First-principles data

r2SCAN on HSE06 geometries run on MgO (space group Fm-3m, No. 225), Ni_Mg defect, charge -1, spin 1/2, about D2h symmetry, nucleus: O with 5 Mg at 2.05 to 2.09 Å and 1 Ni at 2.15 Å, 2.15 Å from the atom with the most spin, mean of 2 alike finished: ¹⁷O quadrupole coupling constant = -1.05 MHz, site spin magnetisation (Voronoi-cell integration) = 0.024 electrons